Simulation summary

Formula, Space group, System, Functional, Remark, Result
VCo3Ni4, I4/mmm, "(100) surface, 3.4 Å film", PBEsol+SOC, doubtful: it includes the strain energy of another functional's geometry, surface energy 2.8 J/m²
SiGeO4, Cmmm, "(010) surface, 12.3 Å film", r2SCAN+rVV10, -, electron affinity (EA) 5.3 eV
Sr2RhAgN, "P4/mmm, No. 123", -, LDA, -, density of electronic states g(E) within roughly 0.4 eV on either side of the Fermi level 0.372 states/eV per atom; arithmetic mean of the Voigt and Reuss shear moduli 42.72 GPa; VRH Young's modulus 110.2 GPa; elastic constant C11 143.3 GPa; elastic constant C12 25.23 GPa; elastic constant C13 45.04 GPa
Ti3Ir2NiGa2Si, "Amm2, No. 38", -, PBEsol, -, enthalpy of formation -0.8 eV per atom
KReCl4F2, I4/mmm, -, SevenNet-0 (machine-learned potential), -, arithmetic mean of the Voigt and Reuss shear moduli 3.23 GPa; VRH Young's modulus 8.63 GPa; maximum phonon frequency at Γ (simulation cell) 531.6 cm^-1; polycrystalline Poisson's ratio ν (Hill average) 0.338
In4Al4P5Sb3, "Pm, No. 6", "neutral aluminum vacancy (site 1 of 4), 64-atom cell", r2SCAN, -, average outward displacement of the defect's nearest neighbors -0.145 angstrom; displacement d_max of the most displaced host atom 0.599 angstrom
Sr7CaMg2Zn6, "Fmm2, No. 42", -, MACE-MPA-0 (machine-learned potential), -, isotropic aggregate VS 2.121 km/s; elastic Debye temperature θD 222.3 K
Zn2OSe, "I-42d, No. 122", "arsenic atom occupying a selenium lattice site, 1 in 8", sX-LDA, doubtful, calculated largest spacing between adjacent energy levels near the Fermi level 0.465 eV
ordered AlP0.5As0.5(100) surface, "Pca21, No. 29", 3.4 Å film, SCAN, doubtful: it includes the strain energy of another functional's geometry, surface energy 0.5 J/m²
Sc4RhPd2Ag(10-10) surface, "R-3m, No. 166", 5.3 Å film, r2SCAN, -, nearest-neighbor distance averaged over all atoms 2.645 angstrom; separation of the film's two opposite outermost atomic planes 4.168 angstrom; minimum distance between any two atoms 2.526 angstrom
MnOF2(010) surface, "P21/c, No. 14", 9.8 Å film, r2SCAN, -, electron affinity (EA) 6.0 eV
Ca2Ni3P4, P-4m2, -, N12, -, density of electronic states g(E) within roughly 0.4 eV on either side of the Fermi level 0.489 states/eV per atom
Sr2MnZnO2S2, "Cm, No. 8", -, PBEsol, -, highest spin moment of any atom 3.559 μB
MgZr2Ti, "P4/mmm, No. 123", -, r2SCAN, -, unit cell dimension a 3.038 angstrom; unit-cell parameter c 9.376 angstrom
La6Sc3CoPt5, "Pm, No. 6", middle pair, HSE06, doubtful: it includes the strain energy of another functional's geometry, pair binding energy (negative = bound) -0.119 eV
MnFe3Al4, "P4/mmm, No. 123", "chromium atom occupying an iron lattice site (site 2 of 2), 1 in 12", BEEF-vdW, doubtful: it includes the strain energy of another functional's geometry, substitution energy 0.5 eV
In7GaTe4Se4, "Pm, No. 6", "sulfur atom occupying a selenium lattice site (site 2 of 4), 12.5% S", r2SCAN+D3(BJ), -, calculated largest spacing between adjacent energy levels near the Fermi level 0.488 eV; calculated occupied-unoccupied gap 0.488 eV
Sr2InSn(100) surface, "P21/m, No. 11", 6.2 Å film, rev-vdW-DF2, -, calculated band gap 0.0 eV
Al3PAsSb, "C2221, No. 20", "neutral antimony-on-phosphorus antisite, 24-atom cell, from the pure elements", r2SCAN, -, ΔEf 1.3 eV
AuNbS3, "P21/m, No. 11", "freestanding sheet, 2 layers", HSE06+D3, -, ionisation energy 6.0 eV
Ti6In2N(10-10) surface, "P-3m1, No. 164", 5.1 Å film, HSE12s, doubtful: it includes the strain energy of another functional's geometry, surface energy 1.7 J/m²
Li2EuGeS4(100) surface, "I-42m, No. 121", 13.0 Å film, PBEsol, -, highest spin moment of any atom 6.827 μB
zirconium triiodide, "P-31m, No. 162", "neutral nitrogen interstitial defect, 24-atom cell", optB88-vdW, -, M_tot per cell 1 μB; highest spin moment of any atom 0.294 μB
Pt2NiCu9, P-3m1, "Fe substituting for Pt, 1 in 6", PBEsol, -, density of electronic states g(E) within roughly 0.4 eV on either side of the Fermi level 0.603 states/eV per atom; spin polarization around the Fermi energy -22.39 %; M_tot per cell 3.76 μB; highest spin moment of any atom 2.887 μB